Within RPBE//rev-vdW-DF2, NH2NH adsorbed on Mo(110) precovered with 1.7 (Cp) per nm² (1.75 nm² cell) (remark: the same calculation in rev-vdW-DF2 missed its lab check on clean surfaces; the clean surface's cell may differ in width) is found to have a change in adsorbate binding energy from the clean surface (positive = weakened, negative = strengthened) of 0.36 eV.